DFT results

At the r2SCAN level, Hf₃ZrRh₂ (P4mm, No. 99) shows a volume of 19 Å³ per atom. At the PBEsol level, ZrWSn2Se6S2 (C2/m) shows a volume of 25 Å³ per atom. At the CHGNet 0.3.0 (machine-learned potential) level, GeO (P213) shows a volume of 16 Å³ per atom. According to HSE06, Rb₄ClBr₃ (Pm3̄m, No. 221) (+1.2% strain applied along the [110] axis) has a volume of 41 Å³ per atom. According to SevenNet-0 (machine-learned potential), TiPtNiZn (I-4m2) (-1.5% uniaxial strain along [100]) has a lowest optical phonon at the zone centre (negative if imaginary) of 80.28 cm⁻¹. According to LDA, Zn₂PbGeP₄ (I4̄, No. 82) has a volume of 21 Å³ per atom. At the PET-OMat-S (machine-learned potential) level, MgPb₂SnTe₃S (Pm, No. 6) shows an elastic Debye temperature of 163.0 K. At the PBEsol level, Pt5Cd (P4/mmm) (remark: without LO-TO splitting) shows a highest zone-center phonon frequency of 188 cm⁻¹. At the r2SCAN level, TiNiCuAl (F-43m) (+1% biaxial strain in the (001) plane) shows a lowest optical phonon at the zone centre (negative if imaginary) of 129.3 cm⁻¹. According to rVV10, HfPt₂SSe₅ (P3m1, No. 156) has a lowest optical phonon at the zone centre (negative if imaginary) of 22.22 cm⁻¹. According to HSE06+D3, YHTeSe (Pm, No. 6) has a calculated band gap of 1.7 eV. At the mTASK level, K₃ScCl₆ (R3̄, No. 148) shows a calculated band gap of 5.9 eV. According to r2SCAN, SrCu₂O₃ (Pmmn, No. 59) (-0.5% strain applied along the [001] axis) has a density of states within about 0.4 eV of the Fermi level of 0.297 states/eV per atom, an energy relative to the unstrained cell of 0.112 meV/atom and a uniaxial stress, positive in tension of -0.511 GPa. According to PBEsol, SrSnO₃ (Cmcm, No. 63) has a calculated band gap of 2.4 eV. Measurements on SrSnO3 (perovskite, Pnma) find an optical gap of 4.06 eV. At the PBEsol level, InGa₃Se₄Te₂ (Cm, No. 8) shows a volume of 28 Å³ per atom. According to PET-OMAD-S (machine-learned potential), LiTiRhSi (F4̄3m, No. 216) has a volume of 13 Å³ per atom. At the TPSS level, CsAcSe₂ (P6₃/mmc, No. 194) (ε_biax = +1.6% in the (112̄0) plane) shows a volume of 40 Å³ per atom. According to HSE03, Sn₂PbGeSe₈ (P2/m, No. 10) (applied [100]–[010] shear of +4.5%) has a density of states within about 0.4 eV of the Fermi level of 0.433 states/eV per atom. At the r2SCAN level, SrCa₂PbTe₃Se (Pm, No. 6) shows a density of 5.261 g/cm³, a mean distance to the nearest neighbour of 3.119 Å, a lattice constant a of 7.833 Å, a lattice constant b of 4.535 Å, a lattice constant c of 7.872 Å and a β of the conventional cell of 109.2 °. According to vdW-DF, TaS₂ (R3̄m, No. 166) has a density of states within about 0.2 eV of the Fermi level of 0.602 states/eV per atom and a mean Fermi velocity of 4.523 10⁵ m/s. According to optB88-vdW, TiIrGe (P6̄m2, No. 187) (+1.5% axial strain along [0001] at fixed cross-section) has a density of states within about 0.2 eV of the Fermi level of 0.744 states/eV per atom, a mean Fermi velocity of 3.791 10⁵ m/s, an energy relative to the unstrained cell of 3.771 meV/atom and a uniaxial stress, positive in tension of 4.459 GPa. At the HISS level, V₂W (I4/mmm, No. 139) shows an elastic constant C44 of -129.1 GPa. At the HSEsol level, L12 Fe₃Pt shows a calculated band gap of 0.0 eV. At the optB88-vdW level, K₃Bi₃Te₂SSe₃ (Cm, No. 8) shows a calculated smallest direct gap of 1.238 eV. According to mBEEF, orthorhombic PtSi (+2% strain applied along the [001] axis) has a calculated band gap of 0.0 eV. As measured, unstrained PtSi (B31, Pnma) has a band gap of 0 eV (a metal, no gap). At the MS0 level, Sr₄ZnIn (P4/mmm, No. 123) (remark: doubtful: it includes the strain energy of another functional's geometry) shows a formation energy of -0.2 eV per atom. At the PBEsol level, Ti₃Ge (Cmcm, No. 63) shows a lowest optical phonon at the zone centre (negative if imaginary) of 133.3 cm⁻¹, an electron-phonon coupling constant λ of 0.413 and an electrons' mean free path at 300 K of 3.045 nm. According to MACE-MPA-0 (machine-learned potential), ScPtCuZn (F4̄3m, No. 216) has a formation energy of -0.6 eV per atom. According to PBEsol, NbWMo₃ (Cmcm, No. 63) (remark: doubtful: it relaxed to a cell whose proportions differ from the given one's by over 8%) has a formation energy of -0.1 eV per atom. According to PBEsol, CdZn₂Se₃ (Cc, No. 9) has a volume of 24 Å³ per atom. According to r2SCAN, FrCs2I2Br (Cm) has a formation energy of -1.9 eV per atom. At the HSE06 level, SrGe₂BrCl₅ (Cm, No. 8) (remark: doubtful: it includes the strain energy of another functional's geometry) shows an energy of mixing from SrGe2Br6 and SrGe2Cl6 in the C2/m structure of -13.00 meV/atom.